Calculated properties

With CCSD(T) with a fixed core hole on r²SCAN+rVV10 geometries, we obtain for a P atom (bonded to 3 Cl) of gaseous phosphorus trichloride (PCl3) (isolated molecule) a P 2p3/2 core-level shift with respect to P bound to 3 H atoms in gaseous PH₃ of 2.72 eV. Calculations on Y-site Si in cubic Y₂O₃ in Ia-3 (on the Y site with 6 O neighbours at a mean 2.28 Å, net spin 0 μB at charge -1 and 1 μB at charge -2, in a metastable form at charge -1) with DD-r²SCAN (remark: it has rearranged away from the named sites; such values missed their lab check) yield a photon energy of vertical emission on electron capture at charge -1, if radiative of 0.21 eV and a vertical absorption energy for exciting an electron from the defect at charge -2 to the conduction band of 2.41 eV. Calculations on an isolated W atom on Rh(111) precovered with 1/4 monolayer of O with DFT-PBEsol (remark: a lower site may have been missed; the adatom is metastable, as it's lower once it enters or rearranges the surface; the added element's arrangement is assumed) yield a shortest distance to an Rh atom at the most stable adsorption site of 2.27 angstrom, an adatom height at the lowest-energy site, relative to the outermost atom of the clean surface of 0.42 angstrom, a Bader charge at the most stable site of 0.84 e and an absolute Hirshfeld spin moment of the adatom at its most stable site of 0.00 μ_B. Calculations on an O atom (bonded to 1 Ga and 2 Zn; 3.97 Å from the defect) at interstitial H (charge +1; as a hydroxyl; nearest metals Zn at 2.4 Å, Zn at 2.5 Å, Zn at 2.5 Å, Ga at 3.0 Å and Zn at 3.0 Å) in amorphous Ga-Zn oxide (Ga:Zn = 1:1) with HSE06 on r²SCAN geometries (remark: such values missed their lab check; a learned potential made the glass) yield an oxygen-17 quadrupolar coupling C_Q of 4.85 MHz. Calculations on an uncharged 180° domain wall in the SnS-prototype GeS monolayer (at +4% strain along the armchair axis with the other axis held, started on a row with an upper metal, two walls per 10 cells) with DFT (LDA) (remark: not checked against measurements; the wall may be at a saddle, and functionals differ widely) yield a σDW (negative if stripe domains are more stable) of 88.51 meV/Å, a DW thickness via the steepest gradient between neighbouring rows of 5.4 angstrom and a maximum polar displacement within a domain as a fraction of the single-domain value of 0.99. With r²SCAN molecular dynamics, we obtain for one impact of a neutral 5 eV O atom on one-layer-thick 2D MoS₂ (incident along the normal, aimed at a point 0.1 Å from the highest Mo atom, on a line that passes 1.77 Å from S at the top and 1.80 Å from S at the top, slab at 0 K, depths below the host's highest atom, negative above it) (remark: one trajectory, not a mean) a projectile depth position (t = 73.6 fs) of -0.53 angstrom, a projectile depth position (t = 94.7 fs) of -0.80 angstrom, a projectile depth position (t = 220 fs) of -1.56 angstrom, a projectile depth position (t = 303 fs) of -1.16 angstrom, a projectile depth position (t = 410.3 fs) of -1.98 angstrom and a projectile depth position (t = 564.8 fs) of -1.73 angstrom. With PBEsol ΔSCF on r²SCAN+rVV10 geometries, we obtain for a C atom (bonded to 2 C and Si, and to Mo of the surface) of intact adsorbed SiPh(OMe)3 on clean Mo(110) (coverage 0.65 per nm²) (remark: its lab check passed, but had no case like this) a C 1s BE (vs. EF, one-point calibration to experiment) of 284.16 eV. Calculations on the reaction Ga(C2H5)2* → GaC2H5* + H* + C2H4(g) (β-hydride elimination; the group's β H atom goes to a surface Al atom that is three or more bonds from its site) at two bonded surface atoms (Al-H and As-Ga(C2H5)2) on otherwise clean AlAs(110) surface (1.36 nm² cell) with rev-vdW-DF2//r²SCAN+rVV10 (remark: not checked against measurements) yield an Ea of 1.19 eV, a reverse barrier from the adsorbed products of 0.52 eV and an Ea,overall incl. desorption (largest energy increase from any state to a later one) of 1.19 eV. Calculations on a freestanding 2.34-nm-thick (110)-oriented thin film of AuAl₂ in Fm-3m (11 atomic layers) with RPBE on rescaled r²SCAN geometries (remark: this method missed its lab check on elements' work functions) yield a work function of 4.43 eV. Calculations on a vacant Ti site in anatase TiO₂ in I4₁/amd (net spin 0 μB at charge -2 and 1 μB at charge -3, in a metastable form at charge -2) with DFT-r2SCAN (remark: one charge is never the lowest (negative U); this method missed its lab check) yield a triple acceptor level (-2/-3) above Ev of 0.69 eV and a triple acceptor level (-2/-3) below Ec of 1.83 eV. Calculations on W at the coincidence interface of Cu(111) with Ti-terminated TiN(111) (one solute atom per 0.66 nm², matched at 4:3 surface cells, rotated by 30°, TiN strained by -2.4% and -2.4%) with DFT-PBEsol (remark: not checked against measurements; an idealized interface, with no sites tried inside the TiN) yield a segregation energy at the preferred site with respect to the substitutional position in bulk Cu (negative = exothermic) of -0.83 eV. With r²SCAN with semicore states, we obtain for an O atom (bonded to 2 In and 1 Ga at 1.81 to 2.10 Å) in amorphous phase of InGaZnO₄ (3 K/ps quench) (defect-free, quenched sample 6) (remark: such values missed their lab check; a learned potential made the glass) an oxygen-17 quadrupolar coupling C_Q of 5.94 MHz. Calculations on the decomposition of SiBrI₃* into SiBrI₂* and I* over Si/Ti-terminated TiSi₂(131) in the C54 phase (lattice constants ordered a < b < c) with harmonic transition-state theory on optB88-vdW//rev-vdW-DF2 (remark: the same calculation in rev-vdW-DF2 missed its lab check on barriers; it probably has a faster way to split; an earlier saddle may be higher; a reactant or product has no intact minimum; further bonds break past the saddle) yield a log10 of the reverse reaction rate per site in s⁻¹ at unit coverages and 300 °C of 2.5. Calculations on GaSb (F-43m) with Cd on 3.12% of the Ga sites (5.5×10²⁰ cm⁻³) (periodic array of neutral dopants, at the undoped r2SCAN+rVV10 lattice) with DFT-r2SCAN (remark: not checked against measurements) yield a (E_VBM − EF)_SOC − (E_VBM − EF)_noSOC for the rigid-band pristine host with the same number of holes of 0.173 eV. With ωB97M-V//ωB97X-D3(BJ), we obtain for the gas-phase protolysis BHCl2 + H2 → BH2Cl + HCl (remark: this method missed its lab check on activation energies) an enthalpy of activation at 298 K (singlet pathway, from separated reactants) of 142.8 kJ/mol. Calculations on I transfer from adsorbed SiBr₂I to the Mo/Si-terminated tetragonal MoSi₂(110) surface to give SiBr₂* and I* with harmonic transition-state theory on r²SCAN+rVV10//rev-vdW-DF2 (remark: the same calculation in rev-vdW-DF2 missed its lab check on barriers; further bonds break past the saddle) yield a 200 °C forward rate constant, log10(k/s⁻¹) of 10.5, a 300 °C forward rate constant, log10(k/s⁻¹) of 10.8, a 400 °C forward rate constant, log10(k/s⁻¹) of 11.1 and a log10 of the reverse reaction rate per site in s⁻¹ at unit coverages and 300 °C of 8.4. Calculations on an In atom (bonded to 6 O; to 5 O without the defect; 3.69 Å from the defect) at an O vacancy holding one H (charge +1; as H on metal; the missing O was bonded to 3 In and 1 Ga; nearest metals Ga at 1.7 Å, In at 2.4 Å, In at 2.4 Å, In at 2.8 Å and Zn at 3.5 Å) in amorphous In-Ga-Zn oxide (In:Ga:Zn = 5:1:6) with DFT-r2SCAN (remark: not checked against measurements; a learned potential made the glass; without the cell's charged background, about 0.2 eV higher per unit of positive charge; with the core hole its sign may differ) yield an initial-state In 1s core-level shift (CLS) from the mean In binding energy in the defect-free film of -0.15 eV and a defect-induced initial-state shift in the In 1s binding energy of the same atom of 0.01 eV. With r²SCAN+rVV10, we obtain for a rearranged form of amorphous Si3N4 with NH2 and NH, after adsorbing 0.9 HCl per nm² (1.16 nm² cell) (remark: a rebuilt layer, which a real surface needn't reach; one patch of a glass that a learned potential made; the starting surface has a lower form) a number of back bonds broken in the simulation cell of 2. With LAK on r²SCAN geometries, we obtain for an O atom (bonded to 2 In and 3 Zn; to 2 In and 2 Zn without the defect; 3.58 Å from the defect) at interstitial H (charge -1; as H on metal; nearest metals Zn at 1.7 Å, In at 1.8 Å, Zn at 2.8 Å, Ga at 3.1 Å and In at 3.2 Å) in amorphous oxide with a metal composition of In:Ga:Zn = 3:1:1 (remark: such values missed their lab check; a learned potential made the glass; usually not the lowest form at this charge) an oxygen-17 quadrupolar coupling C_Q of 2.61 MHz. With ωB97M-V/SMD//B3LYP-D4, we obtain for the aqueous oxidation of the Si-C bond of Si(OH)F2-CH2SiH3 (a cluster model of SiC or SiCO) by H2SO5 (3 further explicit waters, etchant at 1 mol/L, its parts already together, multistep oxidation) (remark: this method missed its lab check; probably too high, as this functional overestimates saddles with a long O-O bond) an effective activation Gibbs energy at 25 °C (maximum rise above the lowest preceding minimum, reactants included) of 134.1 kJ/mol and a per-bond log10 TST rate (rate in s⁻¹) for 1 M preassociated etchant at T = 25 °C of -10.7. Calculations on Zr-site Li in ZrO₂ in P4₂/nmc (in the growth that favours it most, with chemical potentials relative to the elements of -2.75 eV for Li and -8.96 eV for Zr) with r²SCAN with HSE06 band edges (remark: not checked against measurements) yield an E_f(q = +3, EF = E_VBM) of 0.49 eV and an E_f(q = +2, EF = E_VBM) of 1.37 eV. Calculations on the gas-phase abstraction CrO2Cl2 + CH3 → CrO2Cl + CH3Cl with ωB97M-V//ωB97X-D3(BJ) (remark: this method missed its lab check on activation energies) yield an enthalpy of activation at 298 K (doublet pathway, from separated reactants) of 6.1 kJ/mol. Calculations on (Al,Mo)-codoped HfO₂ in the non-polar Pbcn phase, with Al on 12.5% and Mo on 6.25% of cation sites (stress-free, one quasi-random Hf26Al4Mo2O64 cell) with r²SCAN+rVV10 (remark: not checked against measurements) yield an E − E_Pca2_1 of -18.3 meV per formula unit. With HSE06 on r²SCAN+rVV10 geometries, we obtain for ZnO (wurtzite), Cd content 25% of cation sites ((0001) film at +1% biaxial strain, one quasi-random Zn36Cd12O48 cell, lowest unconstrained path found for polarization reversal in 48 formula units) a computed energy band gap (at the transition state) of 2.06 eV.